DFT (PBE) predicts that Au (Im3̄m, No. 229) has a unit-cell parameter a of 3.304 Å, a mass per unit volume of 18.13 g/cc, a mean NN distance of 2.861 Å and a minimum nearest-neighbour distance of 2.861 Å. Measurements on Au (fc cubic, Fm-3m) find a density of 19.3 g/cm³ (293 K). PBE+D2 predicts that a two-dimensional structure of As₂S₃ (P1̄, No. 2) (2L) has a VBM depth below vacuum of 5.52 eV.